{"compound": "reaction Ru(PhEt)* → Ru* + PhEt* on Ru(0001)", "system": "PhEt: ethylbenzene", "method": "RPBE//rev-vdW-DF2", "remark": "DFT didn't follow the whole path", "activation barrier relative to the adsorbed reactant [eV]": 1.49}
{"compound": "breakdown of CH3CH2C(O)CCHCHC already adsorbed on cobalt (0001) into CH3CH2CO* and CCHCHC*", "method": "optB88-vdW//rev-vdW-DF2", "remark": "the same calculation in rev-vdW-DF2 missed its lab check", "activation barrier relative to the adsorbed reactant [eV]": 0.53}
{"compound": "reaction MoCp(CO)2(NO)* → MoCp(CO)(NO)* + CO* on Mo(110) precovered with 11.4 H per nm²", "system": "1.75 nm² cell", "method": "r2SCAN+rVV10//rev-vdW-DF2", "remark": "the same calculation in rev-vdW-DF2 missed its lab check on clean surfaces' barriers; an adsorbed state may be short-lived; the barrier may be too high, as the path starts above the reactants' lowest state", "activation barrier relative to the adsorbed reactant [eV]": 1.23}
{"compound": "loss of one H atom from adsorbed N(CH3)3 to the surface, forming CH3N(CH2)CH3* and H*, on Al-terminated RuAl(100)", "method": "rev-vdW-DF2", "remark": "this method missed its lab check", "activation barrier relative to the adsorbed reactant [eV]": 1.38, "TS energy vs. gas-phase reactant [eV]": 0.39}
{"compound": "surface dissociation step SiFI* + * → SiF* + I* on Co/Si-terminated CoSi(100)", "method": "r2SCAN+rVV10//rev-vdW-DF2", "remark": "the same calculation in rev-vdW-DF2 missed its lab check; the slab's lower magnetic state isn't used", "activation barrier relative to the adsorbed reactant [eV]": 0.23}
{"compound": "elementary step CHCHCHCCH* → CHCHCCH* + CH* on θ-CuAl2(001) with Al termination", "method": "RPBE//rev-vdW-DF2", "activation barrier relative to the adsorbed reactant [eV]": 1.32}
{"compound": "decomposition of surface-bound CHC(C)OH to surface-bound CHC(C)O and hydrogen adatom on Ir(211)", "method": "rev-vdW-DF2", "remark": "this method missed its lab check", "activation barrier relative to the adsorbed reactant [eV]": 0.71}
{"compound": "the reaction CCCCC* → CCC* + C2* on Si-terminated C54-TiSi2(111)", "method": "optB88-vdW//rev-vdW-DF2", "remark": "the same calculation in rev-vdW-DF2 missed its lab check; the surface itself rearranges; a much lower path may exist", "activation barrier relative to the adsorbed reactant [eV]": 1.33}